DFT results

[harmonic transition-state theory on RPBE//rev-vdW-DF2] elementary step *ZnF + *H → *Zn + *HF over Pt(111) (remark: the path's real top is probably higher; only an estimate, as no saddle converged): log₁₀(k1/s⁻¹), forward step, per site with θ = 1 for each adsorbed reactant, T = 200 °C = 6.4, log₁₀(k1/s⁻¹), forward step, per site with θ = 1 for each adsorbed reactant, T = 300 °C = 7.9, log₁₀(k1/s⁻¹), forward step, per site with θ = 1 for each adsorbed reactant, T = 400 °C = 8.9, log10 of the reverse reaction rate per site in s⁻¹ at unit coverages and 300 °C = 13.1
[harmonic transition-state theory on optB88-vdW//rev-vdW-DF2] the reaction HCHO* → HCO* + H* on Ir(111) precovered with 7.8 CO per nm², 1.03 nm² cell (remark: the same calculation in rev-vdW-DF2 missed its lab check on clean surfaces' barriers; the layer rearranges into a higher form than its reference, and a lower one may exist; the saddle is mainly another motion than the bond's breaking): log₁₀ of the forward rate constant kf (s⁻¹) at 200 °C = 10.8, log₁₀ of the forward rate constant kf (s⁻¹) at 300 °C = 11.1, log₁₀ of the forward rate constant kf (s⁻¹) at 400 °C = 11.3, log10 of the reverse reaction rate per site in s⁻¹ at unit coverages and 300 °C = 5.9
[harmonic transition-state theory on optB88-vdW//rev-vdW-DF2] the reaction CH3I* → CH3* + I* on Al-terminated D023-ZrAl3(110) (remark: the same calculation in rev-vdW-DF2 missed its lab check on barriers): log₁₀ of the forward rate constant kf (s⁻¹) at 200 °C = 7.9, log₁₀ of the forward rate constant kf (s⁻¹) at 300 °C = 8.6, log₁₀ of the forward rate constant kf (s⁻¹) at 400 °C = 9.2, log10 of the reverse reaction rate per site in s⁻¹ at unit coverages and 300 °C = -8.0, log10 of the reaction probability per gas-surface collision at 300 °C = -1.8
[harmonic transition-state theory on RPBE//rev-vdW-DF2] reaction Ni(CH2CHCH2)(Cp)* → Ni(CH2CHCH2)* + (Cp)* on Ni/Si-terminated NiSi(111) precovered with 1.7 CH2CHCH2 per nm², 1.16 nm² cell (remark: no saddle, and the path may rise further; may be too fast, as any rise to the separated fragments isn't counted): log₁₀ of the forward rate constant kf (s⁻¹) at 200 °C = 7.0, log₁₀ of the forward rate constant kf (s⁻¹) at 300 °C = 7.8, log₁₀ of the forward rate constant kf (s⁻¹) at 400 °C = 8.4, log10 of the reactive uptake coefficient at 300 °C, excluding site blocking by the layer = -8.0
[harmonic transition-state theory on optB88-vdW//rev-vdW-DF2] CH₃CHCHC* → CH₃CCHC* + H* on the Sc/Si-terminated ScSi(010) surface (lattice constants c < a < b) (remark: the same calculation in rev-vdW-DF2 missed its lab check on barriers): log₁₀ of the forward rate constant kf (s⁻¹) at 200 °C = 5.4, log₁₀ of the forward rate constant kf (s⁻¹) at 300 °C = 6.6, log₁₀ of the forward rate constant kf (s⁻¹) at 400 °C = 7.5, log10 of the reverse reaction rate per site in s⁻¹ at unit coverages and 300 °C = 4.1
[harmonic transition-state theory on rev-vdW-DF2] decomposition of CH₃CH(CH₃)OH* to CH₃CH(CH₃)O* + H* on the (110) surface of molybdenum precovered with ethylbenzene at 1.7 molecules per square nanometer, 1.75 nm² cell, PhEt: ethylbenzene (remark: this method missed its lab check on clean surfaces' barriers; the search may have missed a lower arrangement of the layer; may be too fast, as any rise to the separated fragments isn't counted): log₁₀ of the forward rate constant kf (s⁻¹) at 200 °C = 12.0, log₁₀ of the forward rate constant kf (s⁻¹) at 300 °C = 12.2, log₁₀ of the forward rate constant kf (s⁻¹) at 400 °C = 12.3
[harmonic transition-state theory on RPBE//rev-vdW-DF2] AlCl₃* → AlCl₂* + Cl* on Al/Ni-terminated NiAl(110) with 8.5 preadsorbed CO per nm², 0.94 nm² cell (remark: the barrier may be too high, as the path starts above the reactants' lowest state; the saddle has no imaginary mode on a rigid slab; may be too fast, as any rise to the separated fragments isn't counted; the reactant is unbound in this method, so this means little): log₁₀ of the forward rate constant kf (s⁻¹) at 200 °C = 4.9, log₁₀ of the forward rate constant kf (s⁻¹) at 300 °C = 6.1, log₁₀ of the forward rate constant kf (s⁻¹) at 400 °C = 7.0
[harmonic transition-state theory on optB88-vdW//rev-vdW-DF2] reaction Al(N(CH3)2)3I* → Al(N(CH3)2)2I* + N(CH3)2* on Al/Cu-terminated θ-CuAl2(101) (remark: the same calculation in rev-vdW-DF2 missed its lab check on barriers): log₁₀ of the forward rate constant kf (s⁻¹) at 200 °C = 11.7, log₁₀ of the forward rate constant kf (s⁻¹) at 300 °C = 11.9, log₁₀ of the forward rate constant kf (s⁻¹) at 400 °C = 12.1, log10 of the reverse reaction rate per site in s⁻¹ at unit coverages and 300 °C = 6.0
[harmonic transition-state theory on r2SCAN+rVV10//rev-vdW-DF2] surface reaction Co(tmeda)(CH₃)Cl(a) + H(a) → Co(tmeda)Cl(a) + CH₄(a) on a Co(0001) slab, tmeda: tetramethylethylenediamine (remark: the same calculation in rev-vdW-DF2 missed its lab check on barriers; the barrier may be far too high, as the path may not begin at the reactant's lowest pose; only an estimate, as no saddle converged; further bonds break past the saddle): log₁₀(k1/s⁻¹), forward step, per site with θ = 1 for each adsorbed reactant, T = 200 °C = -4.1, log₁₀(k1/s⁻¹), forward step, per site with θ = 1 for each adsorbed reactant, T = 300 °C = -1.2, log₁₀(k1/s⁻¹), forward step, per site with θ = 1 for each adsorbed reactant, T = 400 °C = 0.9
[harmonic transition-state theory on rev-vdW-DF2] reaction Al(CH3CH(CH2)CH3)2(Cp)* → Al(CH3CH(CH2)CH3)(Cp)* + CH3CH(CH2)CH3* on Al/Cu-terminated η2-CuAl(001) (axes b < c < a) (remark: this method missed its lab check on barriers; an adsorbate's ring lies on the surface, and has nearly left its metal): log₁₀ of the forward rate constant kf (s⁻¹) at 200 °C = 11.3, log₁₀ of the forward rate constant kf (s⁻¹) at 300 °C = 11.8, log₁₀ of the forward rate constant kf (s⁻¹) at 400 °C = 12.1
[harmonic transition-state theory on RPBE//rev-vdW-DF2] H transfer from adsorbed SiH₃ to the Si/Ti-terminated C54-TiSi₂(131) surface (unit cell with a < b < c) to give SiH₂* and H*: log₁₀ of the forward rate constant kf (s⁻¹) at 200 °C = 9.5, log₁₀ of the forward rate constant kf (s⁻¹) at 300 °C = 10.2, log₁₀ of the forward rate constant kf (s⁻¹) at 400 °C = 10.7, log10 of the reverse reaction rate per site in s⁻¹ at unit coverages and 300 °C = 9.6
[harmonic transition-state theory on optB88-vdW//rev-vdW-DF2] HCOOH* → COOH* + H* on Rh(111) with 2.5 nm⁻² of preadsorbed N,N'-dimethylacetamidinate, 1.57 nm² cell, Me-amd: N,N'-dimethylacetamidinate (remark: the same calculation in rev-vdW-DF2 missed its lab check on clean surfaces' barriers; the barrier may be too high, as the path starts above the reactants' lowest state): log₁₀ of the forward rate constant kf (s⁻¹) at 200 °C = 6.8, log₁₀ of the forward rate constant kf (s⁻¹) at 300 °C = 7.6, log₁₀ of the forward rate constant kf (s⁻¹) at 400 °C = 8.1, log10 of the reverse reaction rate per site in s⁻¹ at unit coverages and 300 °C = 3.5